Computed values

Co(0001) with 1 ML of H in fcc hollow sites, reaction BuSH → SH* + C4H9* (BuSH = butanethiol), 0.84 nm² supercell | r²SCAN+rVV10 | C–S separation at the saddle point for the bond that breaks: 2.41 Å | lower bound on the imaginary frequency of the transition state: 226 cm-1